First-principles data

a ferroelectric Pca2_1 Hf<sub>0.5</sub>Zr<sub>0.5</sub>O<sub>2</sub>(001) film sandwiched between Mo(110) electrodes under short-circuit conditions (8 cation planes thick, ordered alloy, bcc Mo strained to fit the film, abrupt single-domain model, polarization counted from cubic fluorite, with W in place of the metal of the electrode's first plane at its top interface, polarized toward the top interface, at the interface that the polarization points away from) was studied in r²SCAN+rVV10 (remark: not checked against measurements), where its density of atomic contacts across the interface between film-side Zr and electrode-side Mo equals 13.9 per nm², its minimum Zr(film)–Mo(electrode) interatomic distance d<sub>min</sub> equals 2.95 angstrom and its ⟨d⟩ of Zr(film)–Mo(electrode) contacts equals 3.42 angstrom.